Simulation summary

Within PBEsol, tetragonal CaLuSeS (P4mm, no. 99) is found to have a ΔHf of -1.9 eV atom⁻¹.

Within r2SCAN, BaCa5Ir2O12 (P1) is found to have a ΔHf of -2.3 eV atom⁻¹.

Hf2LuCo9 (R-3m) was studied in r2SCAN (remark: doubtful: the cells may be in different spin or electronic states, so their differences needn't come from the stated change), where its ΔHf equals -0.2 eV atom⁻¹.

Within r2SCAN, orthorhombic CoCu3Al4 (Cmmm, no. 65) is found to have a ΔHf of -0.3 eV atom⁻¹.